Calculated properties

Within PBE0-D3(BJ), the gas-phase reaction ScCp2(NCO) → ScCp2 + NCO is found to have a d_reactant(Sc-N), leaving ligand of 2.039 Å, a total Wiberg-Mayer bond order to the dissociating ligand of 0.67, a relaxed force constant of the breaking bond of 213 N/m, a Bader charge of the leaving ligand in the reactant of -0.77 e and a D_e to unrelaxed fragments of 516 kJ/mol.
Within PBE0-D3(BJ), the gas-phase reaction ScCp2(NH2) → ScCp2 + NH2 is found to have a d_reactant(Sc-N), leaving ligand of 2.002 Å, a total Wiberg-Mayer bond order to the dissociating ligand of 0.98, a relaxed force constant of the breaking bond of 258 N/m, a Bader charge of the leaving ligand in the reactant of -0.64 e and a D_e to unrelaxed fragments of 412 kJ/mol.